Simulation summary

[r2SCAN] Ce3Ni4Si4 (Immm): E_f = -0.78 eV per atom
[r2SCAN] Ra2ScTaO6 (Fm-3m): E_f = -3.40 eV per atom
[r2SCAN+rVV10] caesium tetrachlorozincate (Cs₂ZnCl₄) (Pnma): E_f = -2.04 eV per atom [expt.: formation enthalpy = -1340.5 kJ/mol (298.2 K, solution calorimetry)]
[r2SCAN] Ca1 F9 Rb3 Zn2 (P3̄m1): E_f = -3.12 eV per atom
[r2SCAN+rVV10] Br2 Fr1 (I4/mmm): E_f = -1.34 eV per atom
[r2SCAN] Ca1 Hf1 Mg30 O32 (P4/mmm): E_f = -2.89 eV per atom
[r2SCAN] Ca1 P2 Pd4 (Cmmm): E_f = -0.79 eV per atom
[r2SCAN] Ga1 Pt4 Sr2 Zn3 (P4̄m2): E_f = -0.80 eV per atom
[r2SCAN] Cu4 Ni15 Zn1 (P4/mmm): E_f = 0.02 eV per atom
[r2SCAN] Gd4 O7 Se3 Si2 (I4₁/amd): E_f = -3.06 eV per atom
[r2SCAN] Rb6MgO4 (P63mc): E_f = -1.41 eV per atom
[r2SCAN+rVV10] In7Br9 (Pa-3): E_f = -0.81 eV per atom
[r2SCAN+rVV10] In2 Li1 Na1 Te4 (I4̄): E_f = -0.71 eV per atom
[r2SCAN] Ti3Mn (P4/mmm): E_f = -0.01 eV per atom
[r2SCAN] Mg1 Sc5 Se6 (C2/m): E_f = -1.72 eV per atom
[r2SCAN] Au1 Pd14 Sb1 (Amm2): E_f = -0.09 eV per atom
[r2SCAN] PdPt2Cu (Imma): E_f = -0.12 eV per atom
[r2SCAN] Nb5 P6 Ti5 (Amm2): E_f = -1.07 eV per atom
[r2SCAN] Cr1 S6 Ti2 Tl2 (P1̄): E_f = -1.17 eV per atom
[r2SCAN] Fe5 Te4 (C2/m): E_f = -0.07 eV per atom
[r2SCAN] Hf3 Ni2 Pt1 Zn3 (P6̄2m): E_f = -0.56 eV per atom
[r2SCAN] Al3 Ir2 Ni1 Sc2 Ti1 (Amm2): E_f = -0.85 eV per atom
[r2SCAN] ordered Hf₀.₅Zr₀.₅Si (Amm2): E_f = -0.92 eV per atom
[r2SCAN] Ge1 Ni1 Ru1 V1 (I4̄m2): E_f = -0.32 eV per atom
[r2SCAN] Ra2YbAmO6 (Fm-3m): E_f = -3.04 eV per atom
[r2SCAN] Fe3 Mn1 Ta2 (P6₃/mmc): E_f = -0.08 eV per atom
[r2SCAN] K1 Na1 O7 P2 Zn1 (P2₁/c): E_f = -2.37 eV per atom
[r2SCAN] Ba3Cu2F12 (Pnnm): E_f = -3.08 eV per atom
[r2SCAN+rVV10] La6PtS5 (C2/m): E_f = -2.24 eV per atom
[r2SCAN] Pb5Ge3O11 (P-6): E_f = -1.56 eV per atom
[r2SCAN+rVV10] I4 S1 Sb4 Se3 (Pm): E_f = -0.37 eV per atom
[r2SCAN+rVV10] Ra2PI (R-3m): E_f = -1.57 eV per atom